DFT results

## one Ta atom on free-standing monolayer 1H-MoSe2 with one Se vacancy in the upper face, where it lands from above
r2SCAN+rVV10 results
remark: this method missed its lab check
height above the mid-plane of the sheet: 1.84 Å

## 1T-PtS₂ monolayer, free-standing, with one top-side S point vacancy and one Co atom, where the adatom comes to rest after approaching the upper face
r2SCAN+rVV10 results
remark: this method missed its lab check
height above the mid-plane of the sheet: 1.26 Å

## one Ag atom on free-standing monolayer 1H-MoSe2 with O in place of one Se of the upper face, at the transition state for passing through
r2SCAN+rVV10 results
height above the mid-plane of the sheet: -0.24 Å
Bader effective charge of Ag, positive for electron loss: 0.07 e
Hirshfeld moment on Ag: 0.03 μB
total magnetic moment: 1 μB
r_min(Ag–Se): 2.44 Å
r_min(Ag–Mo): 2.53 Å

## one cobalt atom on an unsupported GaS monolayer with one sulfur vacancy on the upper side, adatom binding site reached from the lower side
r2SCAN+rVV10 results
remark: this method missed its lab check
height above the mid-plane of the sheet: -3.19 Å

## one Rh atom on free-standing monolayer 1H-MoSe2 with a vacancy of one Mo and three of its Se neighbours (cut from the upper face), at the transition state for passing through
r2SCAN+rVV10 results
height above the mid-plane of the sheet: -0.14 Å
Bader effective charge of Rh, positive for electron loss: -0.17 e
Hirshfeld moment on Rh: 0.04 μB
total magnetic moment: 1 μB
r_min(Rh–Se): 2.28 Å
r_min(Rh–Mo): 2.63 Å

## single Cs atom on suspended single-layer 1H-TaS₂ with one V_S in the top face, adatom binding site reached from the lower side
rev-vdW-DF2 results
remark: the same calculation in r2SCAN+rVV10 missed its lab check
height above the mid-plane of the sheet: -4.12 Å

## 1T-SnS₂ monolayer, free-standing, with one top-side S point vacancy and one Cu atom, adatom binding site reached from the lower side
r2SCAN+rVV10 results
remark: this method missed its lab check
height above the mid-plane of the sheet: -1.89 Å

## single Mn atom on suspended single-layer 1H-MoTe₂ with one V_Te in the top face, where the adatom comes to rest after approaching the upper face
r2SCAN+rVV10 results
remark: this method missed its lab check
height above the mid-plane of the sheet: 1.70 Å

## Hf adatom on free-standing O-doped 1H-MoS₂ monolayer (one upper-face S replaced by O), adatom binding site reached from the lower side
r2SCAN+rVV10 results
remark: this method missed its lab check
height above the mid-plane of the sheet: -3.17 Å

## one Ni atom on free-standing monolayer h-BN with a single N vacancy, at the transition state for passing through
r2SCAN+rVV10 results
height above the mid-plane of the sheet: -0.30 Å
Bader effective charge of Ni, positive for electron loss: -0.49 e
Hirshfeld moment on Ni: 0.20 μB
total magnetic moment: 1 μB
r_min(Ni–B): 1.77 Å
deformation energy, E_def, of the 2D sheet: 2.16 eV

## one Re atom on free-standing monolayer 1H-MoS2 with two neighbouring S vacancies in the upper face, where it lands from above
r2SCAN+rVV10 results
remark: this method missed its lab check
height above the mid-plane of the sheet: 1.75 Å

## 1T-SnS₂ monolayer, free-standing, with one top-side S point vacancy and one Ta atom, adatom binding site reached from the lower side
r2SCAN+rVV10 results
remark: this method missed its lab check
height above the mid-plane of the sheet: -0.58 Å

## 1H-MoS₂ monolayer, free-standing, with two side-by-side S vacancies in the upper S plane and one Ag atom, where the adatom comes to rest after approaching the upper face
r2SCAN+rVV10 results
remark: this method missed its lab check
height above the mid-plane of the sheet: 2.10 Å

## single Mg atom on suspended single-layer 1H-MoTe₂ with one V_Te in the top face, where the adatom comes to rest after approaching the upper face
r2SCAN+rVV10 results
remark: this method missed its lab check
height above the mid-plane of the sheet: 1.90 Å

## 1H-WS₂ monolayer, free-standing, with two side-by-side S vacancies in the upper S plane and one Au atom, where the adatom comes to rest after approaching the upper face
r2SCAN+rVV10 results
remark: this method missed its lab check
height above the mid-plane of the sheet: 1.93 Å

## one Au atom on free-standing monolayer 1T-TiS2 with one S vacancy in the upper face, at the transition state for passing through
r2SCAN+rVV10 results
height above the mid-plane of the sheet: 0.01 Å
Bader effective charge of Au, positive for electron loss: -0.48 e
Hirshfeld moment on Au: 0.00 μB
total magnetic moment: 1 μB
r_min(Au–Ti): 2.45 Å
r_min(Au–S): 2.54 Å

## one palladium atom on an unsupported InSe monolayer with one selenium vacancy on the upper side, adatom binding site reached from the lower side
r2SCAN+rVV10 results
remark: this method missed its lab check
height above the mid-plane of the sheet: -2.49 Å

## Pt adatom on free-standing O-doped 1H-MoSe₂ monolayer (one upper-face Se replaced by O), adatom binding site reached from the lower side
r2SCAN+rVV10 results
remark: this method missed its lab check
height above the mid-plane of the sheet: -2.80 Å

## single W atom on freestanding h-BN monolayer with a 21.8° tilt grain boundary of pentagon-heptagon (5-7) pairs containing B-B bonds, where the adatom comes to rest after approaching the upper face
r2SCAN+rVV10 results
remark: this method missed its lab check
height above the mid-plane of the sheet: 2.48 Å

## Zn adatom on free-standing O-doped 1H-WS₂ monolayer (one upper-face S replaced by O), where the adatom comes to rest after approaching the upper face
r2SCAN+rVV10 results
remark: this method missed its lab check
height above the mid-plane of the sheet: 3.58 Å

## 1T-ZrS₂ monolayer, free-standing, with one top-side S point vacancy and one Fe atom, adatom binding site reached from the lower side
r2SCAN+rVV10 results
remark: this method missed its lab check
height above the mid-plane of the sheet: -1.57 Å

## Pd adatom on free-standing 1H-WSe₂ monolayer with a WSe_3 vacancy cut from the upper face, one W removed with three of its Se neighbours, where the adatom comes to rest after approaching the upper face
r2SCAN+rVV10 results
remark: this method missed its lab check
height above the mid-plane of the sheet: 0.04 Å

## K adatom on free-standing O-doped 1H-MoTe₂ monolayer (one upper-face Te replaced by O), transition state for permeation through the layer
r2SCAN+rVV10 results
height above the mid-plane of the sheet: -1.66 Å
Bader effective charge of K, positive for electron loss: 0.72 e
Hirshfeld moment on K: 0.01 μB
total magnetic moment: 1 μB
r_min(K–O): 2.68 Å
r_min(K–Te): 2.85 Å

## one Hf atom on free-standing monolayer 1H-WS2 with two neighbouring S vacancies in the upper face, where it lands from below
r2SCAN+rVV10 results
remark: this method missed its lab check
height above the mid-plane of the sheet: -2.92 Å